First-principles data

Task: estimate the r2SCAN meta-GGA result for thallium trifluoride (space group R-3c, No. 167).
Answer: formation energy per atom -1.97 eV per atom
As measured, TlF3 (orthorhombic, Pnma) has a formation enthalpy of -573 kJ/mol.